When PrCo2As2 in I4/mmm (compare: mixture) is calculated with RPBE (remark: 4f moments left out), the largest magnetic moment on any atom in GGA-RPBE is 0.83 μ_B.